Calculated properties

Q: What does r2SCAN+rVV10 give for Zn incorporated on the Pd sublattice (Zn_{Pd}) in cubic Y₂Pd₆B (space group Fm3̄m) (1 in 24)?
A: The density of states N(E) averaged over approximately E_F ± 0.4 eV is 0.389 states/eV per atom.